Simulation summary

[r²SCAN+rVV10] I41/a BaMoO4(112) on C2/c LaNbO4(010): work of separation = 0.915 J/m², shortest distance across = 2.50 Å, interface dipole = -0.300 eV
[r²SCAN] Zr2CuGa3 in Cm: shear modulus = 76 GPa, Young's modulus = 190 GPa
[r²SCAN+rVV10] Nb3Pt(110) (Pm-3n)/Ca2Al2O5(010) (Ima2) stack (remark: this method failed a lab check: work of separation): work of separation = 2.26 J/m²
[r²SCAN+rVV10] Al(111) (Fm-3m)/Sc2S3(001) (Fddd) stack (remark: this method failed a lab check: work of separation): work of separation = 0.710 J/m²
[r²SCAN+rVV10] Zr2InN(0001) (P6_3/mmc)/Ba4Sb2O(001) (I4/mmm) stack: shortest distance across = 2.86 Å, interface dipole = 2.26 eV
[r²SCAN+rVV10] FeRh(100) (Pm-3m)/Ta2C(01-11) (P-3m1) stack: work of separation = 4.67 J/m², shortest distance across = 2.13 Å, contact potential = -0.192 eV
[r²SCAN+rVV10 with HSE06 band edges] InGaP2(100) (P-4m2) [zincblende (110)] covered by Ca3BiN(110) (Pm-3m): valence offset (film less substrate) = 0.717 eV, conduction offset (film less substrate) = -0.355 eV
[r²SCAN+rVV10] Sr3GeO(010) (Pnma)/ScNbO4(010) (P2/c) stack: work of separation = 1.32 J/m², shortest distance across = 1.98 Å, interface dipole = -1.08 eV
[r²SCAN] ZnTe(001)/PdCoO2 interface: interface energy = -1.46 J/m²
[r²SCAN+rVV10 with HSE06 band edges] TiAl(101) coating on LiYF4(112): electron barrier = 3.47 eV
[r²SCAN+rVV10] Imma Ca3GeO(110) on Pnma SrY2O4(100): work of separation = 1.21 J/m², shortest distance across = 2.38 Å, interface dipole = 2.01 eV
[r²SCAN+rVV10] Hf3Ta2Ge3 (0001) surface in P6_3/mcm: work function = 3.75 eV